{"compound": "Ga8PAs6Sb", "space_group": "#6", "system": "point defect Bi_As (site 6 of 6), sublattice concentration 1/12", "method": "DSH", "calculated widest gap near the Fermi level [eV]": 0.931, "calculated gap between filled and empty levels [eV]": 0.931}
{"compound": "TaNb2WC4", "space_group": "#160", "method": "rev-vdW-DF2", "density of states within about 0.2 eV of the Fermi level [states/eV per atom]": 0.349}
{"compound": "BeRuSi", "space_group": "#42", "method": "r²SCAN", "volume [Å³ per atom]": 11.1}
{"compound": "Ga7P2As3Sb2", "space_group": "P1", "system": "neutral As vacancy (site 3 of 3), 28-atom cell", "method": "r²SCAN", "mean outward shift of the defect site's first shell of neighbours [Å]": -0.204, "largest shift of a host atom [Å]": 0.612}
{"compound": "LaRhAsO", "space_group": "#129", "system": "point defect Si_As, sublattice concentration 1/8", "method": "r²SCAN", "lattice constant a [Å]": 4.094, "lattice constant c [Å]": 8.680, "mean distance from the doped site to its 4 nearest neighbours [Å]": 2.358, "change in volume per atom [%]": -0.269}
{"compound": "Mg2GeO4", "space_group": "R-3", "system": "neutral Mg vacancy (site 2 of 2), 42-atom cell, from the pure elements", "method": "r²SCAN", "defect formation energy [eV]": 8.97}
{"compound": "Zr2MoRh", "space_group": "#225", "system": "neutral point defect Mo_Rh, 32-atom supercell", "method": "r²SCAN", "remark": "doubtful", "density of states within about 0.4 eV of the Fermi level [states/eV per atom]": 0.831}
{"compound": "RbIrTe2", "space_group": "#166", "system": "(11-20) surface, 4.1 Å slab", "method": "GGA-PBEsol", "surface energy [J/m²]": 0.53}
{"compound": "Sn2BiSbTe5", "space_group": "#8", "method": "r²SCAN", "energy of formation [eV per atom]": -0.19}
{"compound": "beta′-Mg9Si5", "system": "point defect Ca_Mg (4-fold site), sublattice concentration 1/18", "method": "r²SCAN", "substitution energy [eV]": -0.59}
{"compound": "PdRhSe3", "space_group": "#148", "method": "GGA-PBEsol", "lowest optical phonon at the zone centre (negative if imaginary) [cm⁻¹]": 100.4}
{"compound": "Na2UI6", "space_group": "R-3", "system": "sheet, 1 layer", "method": "r2SCAN+SOC", "calculated band gap [eV]": 0.65}
{"compound": "Nb3Mo2Ru", "system": "(010) film, about 14 Å thick ({110} on the underlying cubic axes)", "method": "r²SCAN", "work function [eV]": 4.32}
{"compound": "Ni2CuIn", "space_group": "I4/mmm", "system": "(100) surface, 3.8 Å film", "method": "MS1", "density of states within about 0.2 eV of the Fermi level [states/eV per atom]": 0.840}
{"compound": "In3Ga2P4Sb", "space_group": "#8", "system": "(010) surface, 8.2 Å slab", "method": "TM", "remark": "doubtful: it includes the strain energy of another functional's geometry", "surface energy [J/m²]": 0.66}
{"compound": "Hf3Zr2S2Se8", "space_group": "#8", "method": "r2SCAN+rVV10", "remark": "doubtful", "mean electron mass [electron masses]": 0.52}